DFT results

At the DFT-PBEsol level, CdZnSe2(11-20) [R3m, No. 160] (4.1 Å slab) shows a mean distance to the closest neighbouring atom of 2.419 Å, an extent of the slab's atomic coordinates along the surface normal of 2.694 Å and a shortest interatomic distance d_min of 2.363 Å. At the DFT-PBEsol level, MgZnO2(11-20) [R-3m, No. 166] (9.0 Å slab) shows a mean distance to the closest neighbouring atom of 2.038 Å, an extent of the slab's atomic coordinates along the surface normal of 7.441 Å and a shortest interatomic distance d_min of 1.993 Å. At the DFT-PBE level, a (10-10)-oriented film of ZnTe (approx. thickness 11 Å, O instead of the outermost Te) shows a mean distance to the closest neighbouring atom of 2.341 Å, a vertical distance between the top and bottom atoms of 6.956 Å and a substituent–host NN distance in the slab of 1.879 Å. At the DFT-PBEsol level, Li4NiPdAs4(100) [C2/m, No. 12] (6.3 Å slab) shows a mean distance to the closest neighbouring atom of 2.516 Å, an extent of the slab's atomic coordinates along the surface normal of 4.515 Å and a shortest interatomic distance d_min of 2.416 Å. At the DFT-PBEsol level, the (001) surface of IrCo [C2/m] (12.9 Å film) shows a mean distance to the closest neighbouring atom of 2.496 Å, an extent of the slab's atomic coordinates along the surface normal of 11.57 Å and a shortest interatomic distance d_min of 2.444 Å. According to DFT-PBEsol, RuNiGe2(100) [P21, No. 4] (9.4 Å slab) has a mean distance to the closest neighbouring atom of 2.411 Å, an extent of the slab's atomic coordinates along the surface normal of 7.981 Å and a shortest interatomic distance d_min of 2.362 Å. At the DFT-PBE level, perovskite CdSnO3(001) (8.3 Å slab) shows a mean distance to the closest neighbouring atom of 2.117 Å, an extent of the slab's atomic coordinates along the surface normal of 7.392 Å and a shortest interatomic distance d_min of 2.001 Å. At the DFT-PBE level, Ga3As2Sb(100) [I-4m2, No. 119] (6.3 Å slab) shows a mean distance to the closest neighbouring atom of 2.532 Å, an extent of the slab's atomic coordinates along the surface normal of 4.902 Å and a shortest interatomic distance d_min of 2.492 Å. According to DFT-PBEsol, Ca2AgGa(010) [Amm2, No. 38] (8.2 Å slab) has a mean distance to the closest neighbouring atom of 2.852 Å, an extent of the slab's atomic coordinates along the surface normal of 6.020 Å and a shortest interatomic distance d_min of 2.589 Å. According to DFT-r2SCAN, MoRuNi(001) [C2/m, No. 12] (12.0 Å slab) has a mean distance to the closest neighbouring atom of 2.517 Å, an extent of the slab's atomic coordinates along the surface normal of 10.18 Å and a shortest interatomic distance d_min of 2.458 Å. At the DFT-r2SCAN level, Ge2SiC(11-20) [P3m1, No. 156] (8.8 Å slab) shows a mean distance to the closest neighbouring atom of 2.067 Å, an extent of the slab's atomic coordinates along the surface normal of 8.261 Å and a shortest interatomic distance d_min of 1.878 Å. According to DFT-PBEsol, Sc2S3(010) [C2/m, No. 12] (21.9 Å slab) has a mean distance to the closest neighbouring atom of 2.511 Å, an extent of the slab's atomic coordinates along the surface normal of 20.06 Å and a shortest interatomic distance d_min of 2.426 Å. At the DFT-PBEsol level, NaCl(001) (5.6 Å slab) shows a mean distance to the closest neighbouring atom of 2.761 Å, an extent of the slab's atomic coordinates along the surface normal of 2.914 Å and a shortest interatomic distance d_min of 2.761 Å. At the DFT-PBEsol level, D019 Ni3Sn(0001) (6.3 Å slab) shows a mean distance to the closest neighbouring atom of 2.525 Å, an extent of the slab's atomic coordinates along the surface normal of 4.503 Å and a shortest interatomic distance d_min of 2.499 Å. At the PBE+D3(BJ) level, a sheet of Ni2SeTe [P4mm] (1 layer) shows a mean distance to the closest neighbouring atom of 2.399 Å, a vertical distance between the top and bottom atoms of 3.362 Å and a unit-cell edge length a of 3.559 Å. According to DFT-PBE, BaMnCoAs2(100) [I-4m2, No. 119] (8.0 Å slab) (remark: doubtful) has a mean distance to the closest neighbouring atom of 2.533 Å, an extent of the slab's atomic coordinates along the surface normal of 6.544 Å and a shortest interatomic distance d_min of 2.282 Å. At the PBE+D3(BJ) level, a two-dimensional crystal of 1T-TiSe2 (layer count 2) shows a mean distance to the closest neighbouring atom of 2.543 Å, a vertical distance between the top and bottom atoms of 9.075 Å and a mean spacing of neighbouring layers of 5.938 Å. According to PBE+D3(BJ), a two-dimensional crystal of TiTaS2Te2 [C2/m, No. 12] (1-layer-thick film) has a mean distance to the closest neighbouring atom of 2.551 Å, a vertical distance between the top and bottom atoms of 3.821 Å, a unit-cell edge length a of 3.457 Å and a b of 6.060 Å. At the DFT-PBEsol level, the (010) surface of Sc4AlInN6 [C2/m] (4.7 Å film) shows a mean distance to the closest neighbouring atom of 2.125 Å, an extent of the slab's atomic coordinates along the surface normal of 2.975 Å and a shortest interatomic distance d_min of 2.083 Å. At the DFT-PBE level, InGaAs2(11-20) [P3m1, No. 156] (6.3 Å slab) shows a mean distance to the closest neighbouring atom of 2.522 Å, an extent of the slab's atomic coordinates along the surface normal of 4.816 Å and a shortest interatomic distance d_min of 2.446 Å. At the DFT-PBE level, the (100) surface of NbMo [Cmmm] (11.3 Å film) shows a mean distance to the closest neighbouring atom of 2.713 Å, an extent of the slab's atomic coordinates along the surface normal of 9.618 Å and a shortest interatomic distance d_min of 2.636 Å. According to DFT-PBEsol, the (10-10) surface of NiPt [R-3m] (6.2 Å film) has a mean distance to the closest neighbouring atom of 2.501 Å, an extent of the slab's atomic coordinates along the surface normal of 5.227 Å and a shortest interatomic distance d_min of 2.422 Å. At the DFT-PBE level, CoCuGe2(100) [Pmn21, No. 31] (7.1 Å slab) shows a mean distance to the closest neighbouring atom of 2.350 Å, an extent of the slab's atomic coordinates along the surface normal of 5.351 Å and a shortest interatomic distance d_min of 2.308 Å. At the DFT-PBEsol level, PtPdTe4(001) [P21/c, No. 14] (6.6 Å slab) shows a mean distance to the closest neighbouring atom of 2.674 Å, an extent of the slab's atomic coordinates along the surface normal of 5.079 Å and a shortest interatomic distance d_min of 2.663 Å. According to DFT-PBE, β-Ge3N4(0001) [P63/m, No. 176] (4.7 Å slab) has a mean distance to the closest neighbouring atom of 1.802 Å, an extent of the slab's atomic coordinates along the surface normal of 3.825 Å and a shortest interatomic distance d_min of 1.744 Å. At the DFT-PBE level, PtAs2(10-11) [P-3m1, No. 164] (15.7 Å slab) shows a mean distance to the closest neighbouring atom of 2.503 Å, an extent of the slab's atomic coordinates along the surface normal of 13.37 Å and a shortest interatomic distance d_min of 2.482 Å. At the DFT-PBE level, ScB2N3(100) [C2/m, No. 12] (15.9 Å slab) shows a mean distance to the closest neighbouring atom of 1.583 Å, an extent of the slab's atomic coordinates along the surface normal of 14.43 Å and a shortest interatomic distance d_min of 1.434 Å. At the DFT-PBEsol level, Ge2N2O(010) [Cmc21, No. 36] (5.8 Å slab) shows a mean distance to the closest neighbouring atom of 1.776 Å, an extent of the slab's atomic coordinates along the surface normal of 4.338 Å and a shortest interatomic distance d_min of 1.744 Å. At the DFT-PBE level, K4BePAs(11-20) [R3m, No. 160] (11.3 Å slab) shows a mean distance to the closest neighbouring atom of 2.697 Å, an extent of the slab's atomic coordinates along the surface normal of 8.745 Å and a shortest interatomic distance d_min of 1.991 Å. At the DFT-PBEsol level, L12 PdAu3(111) [Pm-3m, No. 221] (9.3 Å slab) shows a mean distance to the closest neighbouring atom of 2.821 Å, an extent of the slab's atomic coordinates along the surface normal of 6.987 Å and a shortest interatomic distance d_min of 2.807 Å. According to DFT-r2SCAN, VWGe2Si2(110) [P4/mmm, No. 123] (6.8 Å slab) has a mean distance to the closest neighbouring atom of 2.528 Å, an extent of the slab's atomic coordinates along the surface normal of 4.854 Å and a shortest interatomic distance d_min of 2.403 Å. At the DFT-PBE level, the (001) surface of rock-salt SrO [Fm-3m] (13.0 Å film) shows a mean distance to the closest neighbouring atom of 2.542 Å, an extent of the slab's atomic coordinates along the surface normal of 10.35 Å and a shortest interatomic distance d_min of 2.510 Å.